Simulation summary

N on Si's site with added H near the interface of SiO2 on Si0.75Ge0.25(001) strained to Si, 3.8 Å into the Si0.75Ge0.25 from interface 1 by DFT (r2SCAN) (remark: one site in one model; one charge is only metastable; the passivant doesn't stay bonded at the defect; the same calculation in HSE06 missed its lab check) => trap energy ET − EV for the 0/-1 transition, with respect to the Si0.75Ge0.25 valence band 0.82 eV